First-principles data

Compound & Space group & Case & Functional & Result \\
\hline
FeBC & P6$_{3}$mc & - & DFT-PBE & lattice constant a 2.722 Å; lattice constant c 7.486 Å; density 5.438 g/cm³; mean distance to the nearest neighbour 1.747 Å; shortest distance from Fe to its first shell of neighbours 2.025 Å; longest distance from Fe to its first shell of neighbours 2.328 Å \\
ordered Sn$_{0.5625}$Si$_{0.4375}$ & Cmm2 & ε$_{biax}$ = -1.6% in the (001) plane & DFT-PBEsol & lattice constant a 8.403 Å; lattice constant b 8.405 Å; lattice constant c 12.31 Å; density 4.833 g/cm³; mean distance to the nearest neighbour 2.546 Å; shortest distance from Sn to its first shell of neighbours 2.565 Å \\
ordered Hf$_{1.5}$Zr$_{0.5}$Co & Fd-3m & - & DFT-PBE & lattice constant a 12.06 Å \\
LaRu$_{2}$Cd$_{2}$B & P4/mmm & ε$_{biax}$ = +1.5% in the (001) plane & DFT-PBEsol & lattice constant a 4.318 Å; lattice constant c 5.855 Å; density 8.770 g/cm³; mean distance to the nearest neighbour 2.458 Å; shortest distance from B to its first shell of neighbours 2.159 Å; longest distance from B to its first shell of neighbours 2.159 Å \\